DFT results

interstitial In in amorphous La2O3 (charge state 0, averaged over the lowest-energy site in each cell) was studied in r2SCAN meta-GGA (remark: not checked against measurements; a learned potential made the glass; the glass settled further in some cells; charge or spin leaves the guest in some cells), where its solution energy referenced to bulk In equals 0.53 eV and its solution energy relative to a free In atom equals -1.86 eV.

Within PBEsol on r2SCAN geometries, a Be dopant on a C site (Be_C) in vanadium aluminum carbide V2AlC [P6_3/mmc] (remark: not checked against measurements) is found to have a Be impurity formation energy, referenced to bulk Be and diamond of 3.29 eV.

An Ag dopant on a vanadium site (Ag_V) in vanadium nitride VN [P-6m2] (Δμi ≤ 0 and vacancy E_f ≥ 0 as the only bounds on the rich limits, no limits from other compounds) was studied in r2SCAN meta-GGA (remark: not checked against measurements), where its dissolution energy of Ag from bulk Ag (V-rich) equals 7.05 eV and its dissolution energy of Ag from bulk Ag (N-rich) equals 4.34 eV.

Interstitial Br in Pt [Fm-3m] (most stable site, Br next to 4 Pt, Br taken from Br2 gas) was studied in PBEsol on rescaled r2SCAN geometries (remark: not checked against measurements; run without spin, though r2SCAN would give the crystal moments; the small cell strains the interstitial, raising its energy), where its heat of solution without zero-point correction equals 6.88 eV and its dissolution energy with r2SCAN zero-point correction equals 6.92 eV.

Au on Si's site in NbSi2 [P6222] was studied in r2SCAN meta-GGA (remark: not checked against measurements), where its Au impurity formation energy, referenced to bulk Au and bulk Si equals 1.75 eV.

Within optB86b-vdW on r2SCAN geometries, an Al dopant on a Si site (AlSi) in titanium silicide TiSi [Pnma] (Δμi ≤ 0 and vacancy E_f ≥ 0 as the only bounds on the rich limits, no limits from other compounds) (remark: not checked against measurements) is found to have a dissolution energy of Al from bulk Al (Ti-rich) of -0.66 eV and a dissolution energy of Al from bulk Al (Si-rich) of 0.89 eV.

Br trapped at a vacancy of Al in AuAl2 [Fm-3m] (Br next to 4 Au and 6 Al, including the vacancy's formation, Br taken from HBr with release of H2, removed Al referred to the pure element) was studied in r2SCAN meta-GGA (remark: not checked against measurements), where its heat of solution without zero-point correction equals 2.89 eV and its solution energy E_sol including zero-point energy equals 2.88 eV.

A Pt dopant on a W site (PtW) in tungsten carbide W2C [P-31m] (Δμi ≤ 0 and vacancy E_f ≥ 0 as the only bounds on the rich limits, no limits from other compounds) was studied in r2SCAN meta-GGA (remark: not checked against measurements), where its dissolution energy of Pt from bulk Pt (W-rich) equals 1.32 eV and its dissolution energy of Pt from bulk Pt (C-rich) equals 1.28 eV.